SnHfS2Se2 (Pm, monoclinic), atomically thin sheet, layer count 1 by PBE+D3(BJ) => mean distance to the nearest neighbour 2.582 Å, height between the outermost atoms 3.117 Å, lattice constant a 3.664 Å, lattice constant b 6.547 Å
ordered Mg0.5Hg0.5Te0.25Se0.75 (R3m, rhombohedral), P at the Se position (P_Se) (site 2 of 3), substituted fraction x = 1/12 by r2SCAN meta-GGA (remark: doubtful: the moment doesn't fit the electron count, so bands are partly filled on this k-mesh) => net spin moment of the cell 0.556 μB, largest spin moment on one atom 0.076 μB
PdSe2 (Pbca), neutral Se vacancy, 24-atom cell, Se-rich by rev-vdW-DF2 (remark: doubtful: it includes the strain energy of another functional's geometry) => formation energy 1.0 eV
germanium diselenide(1 1 0) surface (I-42d, tetragonal), d_slab = 12.8 Å by DFT (PBE) => ionization potential 6.1 eV
ZrTiSi4 (P21/m) by DFT (PBE) => density of states within about 0.4 eV of the Fermi level 0.284 states/eV per atom
Mo4Nb3(0 0 1) surface (C2/m, monoclinic), d_slab = 21.3 Å by DFT-LDA => density of states within about 0.2 eV of the Fermi level 0.731 states/eV per atom
GaIn2As3(11-20) surface (P3m1, trigonal), d_slab = 8.4 Å by DFT-LDA (remark: doubtful: it includes the strain energy of another functional's geometry) => surface energy 0.6 J/m²
AlIn5P6 (Pm, monoclinic) by DFT (PBE) => mean electron effective mass 0.07 electron masses
BiSbSeTe2 (C2/m, monoclinic), atomically thin sheet, 2 layers thick by PBE+D3(BJ) => cleavage energy 0.4 J/m²
Mg2SeS (P4/mmm) by rSCAN => energy of mixing from MgS and MgSe in the Fm-3m structure 22.18 meV/atom
beta-molybdenum monoboride (Cmcm, orthorhombic) by DFT (PBEsol) => density of states within about 0.2 eV of the Fermi level 0.446 states/eV per atom, mean Fermi velocity 5.859 10⁵ m/s
chalcopyrite AgGaSe2 (I-42d), (110) surface, 4.2 Å film by vdW-DF2 (remark: doubtful: it includes the strain energy of another functional's geometry) => surface energy 0.2 J/m²
Ta2Si3C5 (Cm, monoclinic), As at the C position (As_C) (site 2 of 5), substituted fraction x = 1/15 by MACE-MPA-0 (machine-learned potential) => substitution energy 0.7 eV
ordered MgS0.75Te0.25 (Pm, monoclinic), Br at the Te position (Br_Te) (site 2 of 2), substituted fraction x = 1/4 by DFT (PBEsol) => substitution energy 0.4 eV
In2LuGaO6 (R3, rhombohedral) by MACE-MPA-0+D3(BJ) (machine-learned potential) => elastic constant C44 70.01 GPa, highest zone-centre vibration of the computed cell 621.7 cm⁻¹, energy of mixing from GaIn3O6 and GaLu3O6 in the R3 structure 2.420 meV/atom, Poisson's ratio (Hill average) 0.319, longitudinal speed of sound in a polycrystal 5.830 km/s, transverse speed of sound in a polycrystal 3.008 km/s
ReMoS2Te2 (Cm, monoclinic), atomically thin sheet, layer count 1 by optB86b-vdW (remark: doubtful) => work function 3.8 eV
AlGa2In3N6 (P3m1, trigonal), Cd at the In position (Cd_In) (site 3 of 3), substituted fraction x = 1/9 by DFT (PBEsol) => lattice constant a 3.328 Å, lattice constant c 16.56 Å, mean distance from the doped site to its 4 nearest neighbours 2.176 Å, change in volume per atom 0.042 %
tin monosulfide(0 1 0) surface (Pnma, orthorhombic), d_slab = 4.0 Å by DFT-LDA => ionization potential 5.3 eV [lab value: SnS (Pnma): ionisation energy = 4.71 eV (single crystal, 300 K, XPS)]
Al2InN3 (P3m1, trigonal), Cd at the In position (Cd_In) (site 1 of 2), substituted fraction x = 1/8 by r2SCAN meta-GGA => calculated widest gap near the Fermi level 1.327 eV, calculated gap between filled and empty levels 0.000 eV
rutile (titanium dioxide), (1 0 1) facet, d_slab = 7.4 Å by DFT-LDA (remark: doubtful: it includes the strain energy of another functional's geometry) => surface energy 1.5 J/m² [lab value: TiO2 (rutile, P42/mnm): mean surface energy = 2.2 J/m² (surface enthalpy)]
BC8 germanium(1 1 0) surface, H-terminated 7.5 Å slab by DFT (PBE) => ionization potential 4.5 eV
TlAlSSe (R3m), (11-20) surface, 5.5 Å film by DFT-LDA => ionization potential 5.5 eV
Zn4Cd2S3Te3 (Cm, monoclinic), neutral missing Te atom (v_Te) (site 1 of 3), 36 atoms per supercell, pure elements as reference by r2SCAN+D4 => formation energy 2.9 eV
MoRe2O9 (Cmmm, orthorhombic), Br at the O position (Br_O) (site 3 of 4), substituted fraction x = 1/18 by vdW-DF-cx => density of states within about 0.4 eV of the Fermi level 0.385 states/eV per atom
CuNiCo (Imm2, orthorhombic) by DFT (PBE) => formation energy 0.1 eV per atom
WMo2Ti3Se12 (P-62m, hexagonal) by PBE+D3(BJ) => density 6.652 g/cm³, mean distance to the nearest neighbour 2.541 Å, lattice constant a 5.812 Å, lattice constant c 12.52 Å, mean distance from Mo to its 6 nearest neighbours 2.545 Å, mean distance from W to its 6 nearest neighbours 2.544 Å
molybdenum trisulfide (Imma, orthorhombic) by DFT (PBE) => density of states within about 0.4 eV of the Fermi level 0.615 states/eV per atom
Hf2CN (C2/m) by DFT (PBE) => density of states within about 0.4 eV of the Fermi level 0.207 states/eV per atom
WNb3S4Te4 (R3m, rhombohedral) by r2SCAN+D3(BJ)-ATM (remark: doubtful: it includes the strain energy of another functional's geometry) => energy of mixing from WSTe and NbSTe in the R3m structure -2.870 meV/atom
ordered Ge0.75Si0.25 (R3m, rhombohedral), Sb at the Ge position (Sb_Ge) (next to 4 Ge), substituted fraction x = 1/48 by DFT (PBE) => lattice constant a 4.027 Å, lattice constant c 19.79 Å, mean distance from the doped site to its 4 nearest neighbours 2.659 Å, change in volume per atom 1.373 %
indium(I) bromide (Cmcm, orthorhombic), atomically thin sheet, 3 layers thick by DFT-LDA => mean electron effective mass 0.18 electron masses
ZrTiPt2Si2 (Pmn21), (100) surface, 7.7 Å film by DFT (PBE) => mean distance to the nearest neighbour 2.502 Å, distance between the film's outermost nuclei 6.181 Å, shortest distance between two atoms 2.366 Å